{"compound": "Au2PbP2", "space_group": "Cmcm", "method": "DFT-r2SCAN", "lowest optical phonon at the zone centre (negative if imaginary) [cm⁻¹]": 15.85}